DFT results

compound  symmetry  system  functional  result
Ni2SbPS6  P31m  neutral Sb on the Ni site (SbNi), simulation box of 30 atoms  rev-vdW-DF2  average outward displacement of the defect's nearest neighbors 0.349 Å; largest displacement magnitude among host-lattice atoms 0.382 Å
wurtzite InSb  P63mc  (11-20) surface, 4.6 Å film  r²SCAN  surface energy σ 0.35 J m⁻²